Pb2Ga2Te5 (space group Cm, No. 8) by r2SCAN+rVV10 (remark: doubtful: it includes the strain energy of another functional's geometry) => formation energy per atom -0.27 eV/atom
Cs2SnGeBr6 (space group P4/mmm, No. 123) by DFT-PBE => formation energy per atom -1.33 eV/atom